TiGeC2 (P6_3mc) by DFT-PBEsol => lowest optical phonon at the zone centre (negative if imaginary) 78.27 cm⁻¹
Ti6NbN7 (R-3m) by PET-MAD-S 1.6 (machine-learned potential) => lowest optical phonon at the zone centre (negative if imaginary) 95.97 cm⁻¹
PbSnO2 (P4mm) by DFT (LDA) => lowest optical phonon at the zone centre (negative if imaginary) 104.7 cm⁻¹
AgLiCl2 (R-3m), +1% uniaxial strain along [0001], other dimensions held by PBE+D3 => lowest optical phonon at the zone centre (negative if imaginary) 64.91 cm⁻¹
tausonite (STO), +2.4% uniaxial strain along [111] by DFT (LDA) => lowest optical phonon at the zone centre (negative if imaginary) -83.14 cm⁻¹, mean electronic relative permittivity 6.425 [measured: unstrained SrTiO3 (Pm-3m): electronic permittivity = 6.2 (from n squared)]
titanium orthosilicate (Cmmm) by rigid-ion Morse (force field) => lowest optical phonon at the zone centre (negative if imaginary) 38.40 cm⁻¹
manganese(II) selenide (P6_3/mmc), -0.5% uniaxial strain along [0001] by PET-OMat-S (machine-learned potential) => lowest optical phonon at the zone centre (negative if imaginary) 130.3 cm⁻¹
ordered AlSb0.25P0.75 (P-43m) by DFT-r2SCAN => lowest optical phonon at the zone centre (negative if imaginary) 109.9 cm⁻¹